Simulation summary

According to r2SCAN, a Ga atom (bonded to 4 O; 2.68 Å from the defect) at an O vacancy holding two H (charge 0; as two H on metals; the missing O was bonded to 2 Ga and 1 Zn; nearest metals Zn at 1.7 Å, Ga at 2.0 Å, Ga at 2.7 Å, Zn at 2.8 Å and Zn at 3.5 Å) in amorphous InGaZnO₄ with a low mass density of 5.24 g cm⁻³ (remark: such values missed their lab check; a learned potential made the glass; includes a lasting rearrangement of the glass; the sign means little, as η is near 1) has a C_Q (e²qQ/h) of ⁷¹Ga of 28.9 MHz and an electric-field-gradient (EFG) asymmetry η of 0.97.